Calculated properties

DFT-r2SCAN run on SnZnCu2Se2S2 (space group Fmm2) finished: shear modulus G = 29 GPa, modulus of elasticity = 77 GPa
r²SCAN+rVV10 run on AlB2-type HfB2 (space group P6/mmm) finished: shear modulus G = 256 GPa, modulus of elasticity = 578 GPa; vs experimental value: shear modulus = 228 GPa, Young's modulus = 500 GPa (AlB2 type)
DFT-r2SCAN run on Ga6Mn5 (space group C2/m) finished: shear modulus G = 48 GPa, modulus of elasticity = 121 GPa
DFT-r2SCAN run on TaBSe (space group Cmcm) finished: shear modulus G = 42 GPa, modulus of elasticity = 102 GPa
DFT-PBEsol run on Al2CoFe (space group P4/mmm) finished: shear modulus G = 121 GPa, modulus of elasticity = 299 GPa
DFT-r2SCAN run on YGd3O6 (space group Ia-3) finished: shear modulus G = 60 GPa, modulus of elasticity = 158 GPa
r²SCAN+U run on TlNi2SbO6 (space group R3) finished: shear modulus G = 67 GPa, modulus of elasticity = 177 GPa
DFT-r2SCAN run on ordered Sc0.125Ga0.875N (space group Cm) finished: shear modulus G = 95 GPa, modulus of elasticity = 244 GPa
r²SCAN+rVV10 run on PbSc3O (space group Pm-3m) finished: shear modulus G = 32 GPa, modulus of elasticity = 87 GPa
DFT-r2SCAN run on orthorhombic yttrium tungstate finished: shear modulus G = 17 GPa, modulus of elasticity = 44 GPa
r²SCAN+rVV10 run on AlZnSbTe (space group Pmm2) finished: shear modulus G = 28 GPa, modulus of elasticity = 71 GPa
DFT-r2SCAN run on NpSc6O12 (space group R-3) finished: shear modulus G = 71 GPa, modulus of elasticity = 187 GPa
r²SCAN+U run on FeCaTeO6 (space group C2) finished: shear modulus G = 51 GPa, modulus of elasticity = 131 GPa
DFT-r2SCAN run on Er3Cu4Ge4 (space group Immm) finished: shear modulus G = 77 GPa, modulus of elasticity = 187 GPa
r²SCAN+rVV10 run on C2H5N3S2 (space group P21/c) finished: shear modulus G = 5 GPa, modulus of elasticity = 13 GPa
r²SCAN+rVV10 run on AuPt8 (space group Immm) finished: shear modulus G = 61 GPa, modulus of elasticity = 169 GPa
r²SCAN+rVV10 run on ordered GeSe0.25S0.75 (space group P-1) finished: shear modulus G = 22 GPa, modulus of elasticity = 54 GPa
DFT-r2SCAN run on Cs2ZrSe3 (space group Cmcm) finished: shear modulus G = 9 GPa, modulus of elasticity = 23 GPa
DFT-r2SCAN run on Sn4Mn6LuGe2 (space group P6/mmm) finished: shear modulus G = 57 GPa, modulus of elasticity = 135 GPa
DFT-r2SCAN run on Nb3P (space group I-4) finished: shear modulus G = 78 GPa, modulus of elasticity = 207 GPa
DFT-r2SCAN run on V3Bi2Ca3O14 (space group P-1) finished: shear modulus G = 33 GPa, modulus of elasticity = 85 GPa
DFT-r2SCAN run on Ba2Cu2CoO2S2 (space group I4/mmm) finished: shear modulus G = 43 GPa, modulus of elasticity = 110 GPa
r²SCAN+rVV10 run on Sr2Sc2Sn2O (space group I4/mmm) finished: shear modulus G = 41 GPa, modulus of elasticity = 100 GPa
DFT-r2SCAN run on CrMnLi2O4 (space group C2/m) finished: shear modulus G = 68 GPa, modulus of elasticity = 170 GPa
DFT-r2SCAN run on Pt3Ba4O9 (space group P1) finished: shear modulus G = 41 GPa, modulus of elasticity = 109 GPa
DFT-r2SCAN run on GaFe8Hf3 (space group P3m1) finished: shear modulus G = 77 GPa, modulus of elasticity = 197 GPa
r²SCAN+rVV10 run on SnZn3K2P4 (space group C222) finished: shear modulus G = 18 GPa, modulus of elasticity = 46 GPa
DFT-r2SCAN run on KGd2CuS4 (space group Cmcm) finished: shear modulus G = 33 GPa, modulus of elasticity = 82 GPa
DFT-r2SCAN run on ordered In0.5Ga1.5O3 (space group Cm) finished: shear modulus G = 66 GPa, modulus of elasticity = 175 GPa
r²SCAN+rVV10 run on Y4O4S3 (space group Amm2) finished: shear modulus G = 51 GPa, modulus of elasticity = 131 GPa
r²SCAN+rVV10 run on ordered MgSe0.2S0.8 (space group I4/m) finished: shear modulus G = 56 GPa, modulus of elasticity = 136 GPa
r²SCAN+rVV10 run on ZnLi2SiSe4 (space group I-42m) finished: shear modulus G = 19 GPa, modulus of elasticity = 50 GPa